Calculated properties

1. HfSi2Ta2W in No. 42, Al incorporated on the Si sublattice (AlSi), site fraction 1/12: HSE06 density of states within about 0.4 eV of the Fermi level 0.443 states/eV per atom
2. BiCu3S4 in No. 121, neutral vacancy on the Bi sublattice (VBi), 32-atom supercell: r²SCAN+SOC density of states within about 0.4 eV of the Fermi level 0.693 states/eV per atom
3. GaPt4Sc5 in No. 123, neutral Sc on the Pt site (ScPt) (site 2 of 2), 40-atom supercell: r²SCAN density of states within about 0.4 eV of the Fermi level 0.588 states/eV per atom
4. GaNiRu2Sc4 in No. 166: HSE06 density of states within about 0.4 eV of the Fermi level 0.377 states/eV per atom
5. CaMgSc2Zn4 in No. 166, neutral vacancy on the Ca sublattice (VCa), 32-atom supercell: HSE06 density of states within about 0.4 eV of the Fermi level 0.454 states/eV per atom
6. Au4Cu2Ni in No. 139, neutral Au on the Ni site (AuNi), 28-atom supercell: HSE06 density of states within about 0.4 eV of the Fermi level 0.268 states/eV per atom
7. BiIn2Sb in No. 99: PBEsol density of states within about 0.4 eV of the Fermi level 0.336 states/eV per atom, energy of mixing from InBi and InSb in the P4/nmm structure 1.556 meV/atom
8. C4Nb5Ta2Ti in No. 156: r²SCAN+rVV10 density of states within about 0.4 eV of the Fermi level 0.474 states/eV per atom